First-principles data

At the PBEsol+DMFT level, a substitutional Ag impurity at the Cu site (Ag_Cu) in VCuGa₂ (P4/mmm, no. 123) (site fraction 1/8) shows a largest local d moment surviving at long times in the paramagnet of 0.345 μB and a maximum equal-time d-shell moment of 1.940 μB. At the PBEsol+DMFT level, TaCr₂S₆ (P3̄1m, no. 162) shows a largest local d moment surviving at long times in the paramagnet of 2.712 μB and a maximum equal-time d-shell moment of 3.046 μB.